First-principles data

Ba3SiO [Imma, no. 74], neutral Ba-site vacancy (VBa) (site 1 of 2), 30-atom simulation cell, with respect to the elemental phases by SevenNet-0+D3(BJ) (machine-learned potential) -> energy of formation 1.43 eV
BaV2O6 [C2/m, no. 12], neutral vanadium-site vacancy (v_V), 27-atom simulation cell, with respect to the elemental phases by PBEsol -> energy of formation 10.91 eV
TbCo3B2 [P6/mmm, no. 191], neutral Co-site vacancy (VCo), 36-atom simulation cell, with respect to the elemental phases by MACE-MPA-0 (machine-learned potential) -> energy of formation 2.35 eV
PdAg2F6 [P-31m, no. 162], neutral antisite Pd on the Ag sublattice (PdAg), 27-atom simulation cell, with respect to the elemental phases by HSE06 (remark: doubtful: it includes the strain energy of another functional's geometry) -> energy of formation 0.80 eV
Ba3Tm2O5Cl2 [I4/mmm, no. 139], neutral Ba-site vacancy (VBa) (12-fold site), 24-atom simulation cell, with respect to the elemental phases by OFR2 (remark: doubtful: it includes the strain energy of another functional's geometry) -> energy of formation 7.03 eV
TaNb2 [Cmmm, no. 65], neutral H in an interstitial position (H_i), Ta-rich environment, 24 atoms per supercell by PET-OMAD-S (machine-learned potential) -> energy of formation -0.45 eV
full-Heusler ZrRu2Sn, neutral Sn-site vacancy (VSn), 32-atom simulation cell, with respect to the elemental phases by vdW-DF3-opt2 (remark: doubtful: it includes the strain energy of another functional's geometry) -> energy of formation 5.16 eV
CuAsSe [Pnma, no. 62], neutral Cu-site vacancy (VCu), 24-atom simulation cell, with respect to the elemental phases by PBEsol -> energy of formation 0.26 eV
Pt7PdGe3Si5 [Pm, no. 6], neutral Si-site vacancy (VSi) (site 3 of 5), 32-atom simulation cell, with respect to the elemental phases by r2SCAN -> energy of formation 1.09 eV
Y4Rh3Au [P4/mmm, no. 123], neutral antisite Y on the Rh sublattice (YRh) (site 2 of 2), 32-atom simulation cell, with respect to the elemental phases by r2SCAN+SOC (remark: doubtful: it includes the strain energy of another functional's geometry) -> energy of formation 3.42 eV
Y4As3Sb [Cmmm], neutral As vacancy (site 1 of 2), 32-atom cell, from the pure elements by optB88-vdW (remark: doubtful: it includes the strain energy of another functional's geometry) -> energy of formation 3.78 eV
In8Se7S [P3m1], neutral Se vacancy (site 2 of 7), 48-atom cell, from the pure elements by GAM (remark: doubtful: it includes the strain energy of another functional's geometry) -> energy of formation 1.53 eV
AuGa5Te8 [C2, no. 5], neutral native Te interstitial (Te_i), 56-atom simulation cell, with respect to the elemental phases by LDA (remark: doubtful: it includes the strain energy of another functional's geometry) -> energy of formation 1.22 eV
SrPd2In [P6_3/mmc, no. 194], neutral Ar in an interstitial position (Ar_i), 32-atom simulation cell, with respect to the elemental phases by PBEsol -> energy of formation 2.31 eV
Pd3Al [P4/mbm, no. 127], neutral Pd-site vacancy (VPd) (site 2 of 3), Al-rich environment, 32 atoms per supercell by BEEF-vdW (remark: doubtful) -> energy of formation 0.69 eV
Ti10Si7 [P-31m, no. 162], neutral O in an interstitial position (O_i), Si-rich environment, 34 atoms per supercell by r2SCAN+D3(BJ)-ATM -> energy of formation -4.52 eV
Ba3AlSn2O9 [P-3m1], neutral Ba vacancy (site 1 of 2), 30-atom cell, from the pure elements by PBEsol -> energy of formation 9.52 eV
AuCu3 [P6_3/mmc, no. 194], neutral Au-site vacancy (VAu), Au-rich environment, 24 atoms per supercell by PBEsol (remark: doubtful) -> energy of formation 1.69 eV
SrSnO3 [P21/m], neutral O vacancy (site 1 of 3), 30-atom cell, from the pure elements by r2SCAN -> energy of formation 2.79 eV
Mn4AlSnC2 [P-6m2, no. 187], neutral Al-site vacancy (VAl), 32-atom simulation cell, with respect to the elemental phases by r2SCAN (remark: not the ground state) -> energy of formation 2.22 eV
MgZn5O6 [C2/m, no. 12], neutral antisite Mg on the Zn sublattice (MgZn) (site 3 of 3), 36-atom simulation cell, with respect to the elemental phases by SevenNet-l3i5 (machine-learned potential) -> energy of formation -2.82 eV
Pb4S3Te [Pm], neutral Te interstitial, 32-atom cell, from the pure elements by MACE-MPA-0 (machine-learned potential) (remark: doubtful: it includes the strain energy of another functional's geometry) -> energy of formation 1.97 eV
HfZr4TiN6 [P3m1], neutral Zr vacancy (site 2 of 4), 36-atom cell, from the pure elements by MS0 (remark: doubtful: it includes the strain energy of another functional's geometry) -> energy of formation 2.72 eV
Cu7GaAl4 [P-1, no. 2], neutral antisite Ga on the Al sublattice (GaAl) (next to 4 Al and 8 Cu), 24-atom simulation cell, with respect to the elemental phases by OFR2 (remark: doubtful: it includes the strain energy of another functional's geometry) -> energy of formation 0.30 eV